First-principles data

O3-NaScO2 by the relaxation of a second structure type (r2SCAN) => DFT band gap change on transformation to the chalcopyrite structure -0.08 eV, relative volume change on going to the chalcopyrite phase 30.2 %